{"formula": "SrCrOsO₆", "sg": "No. 149", "xc": "r2SCAN shifted to the HSE06 gap", "refractive index at 589 nm": 1.23}
{"formula": "Zn₂VO₄", "sg": "No. 12", "xc": "r2SCAN+U", "square root of the a-axis mean-square displacement of Zn at 298 K [Å]": 0.106, "root-mean-square displacement of zinc atoms along b at 298 K [Å]": 0.085, "rms vibrational amplitude of zinc in the c direction at 298 K [Å]": 0.075, "square root of the a-axis mean-square displacement of V at 298 K [Å]": 0.074, "root-mean-square displacement of vanadium atoms along b at 298 K [Å]": 0.077, "rms vibrational amplitude of vanadium in the c direction at 298 K [Å]": 0.074}